We ran PBEsol on Cr₂HgN (Pmmn) and found that its ΔE_f is -0.17 eV per atom. When BaMgO₂ (P4/mmm) is calculated with RPA@r2SCAN, the ΔE_f is -2.27 eV per atom. When Au₇Cu₂ (C2/m) is calculated with RPA@r2SCAN, the ΔE_f is -0.03 eV per atom. We ran rSCAN on AgAuNiSn (P3m1) (remark: doubtful: it includes the strain energy of another functional's geometry) and found that its ΔE_f is 0.18 eV per atom. When Ni₂PbY (P6₃/mmc) is calculated with optB88-vdW (remark: doubtful: it includes the strain energy of another functional's geometry), the ΔE_f is -0.30 eV per atom. When CoPtTaZn (F4̄3m) is calculated with BLYP (remark: not the ground state; doubtful: it includes the strain energy of another functional's geometry), the ΔE_f is -0.25 eV per atom. We ran HSE06 on AgAuLa (I4mm) (remark: doubtful: it includes the strain energy of another functional's geometry) and found that its ΔE_f is -0.52 eV per atom. When AuBaBi (P6₃/mmc) is calculated with SCAN, the ΔE_f is -0.98 eV per atom. When As₄Hf₂Pd (P4̄m2) is calculated with PBEsol, the ΔE_f is -0.73 eV per atom. When Ge₂Ni₂Ru₅Si₂ (P3m1) is calculated with r2SCAN (remark: doubtful: it includes the strain energy of another functional's geometry), the ΔE_f is -0.21 eV per atom. When InPd₂Pt₃ (Fddd) is calculated with PET-OMAD-S (machine-learned potential), the ΔE_f is -0.30 eV per atom. We ran r2SCAN on Co₇La₃Pd₂ (R3̄m) and found that its ΔE_f is -0.10 eV per atom. When IrCo3Ni4Ge4 (P3m1) is calculated with r2SCAN, the ΔE_f is -0.10 eV per atom. We ran PBEsol on B₂Cu₂SSe₃ (P1) (remark: doubtful: it relaxed to a cell whose proportions differ from the given one's by over 8%) and found that its ΔE_f is -0.20 eV per atom. When Au₃Mo (Pmmn) is calculated with PBEsol, the ΔE_f is 0.30 eV per atom. When F₆NiTl₂ (P3̄m1) is calculated with PBEsol, the ΔE_f is -1.70 eV per atom.